HfCs$_{2}$F$_{4}$Cl$_{2}$ (space group #12), neutral Cl vacancy (V$_{\mathrm{Cl}}$), 36-atom supercell by DFT-PBEsol → net spin moment of the cell 1 μB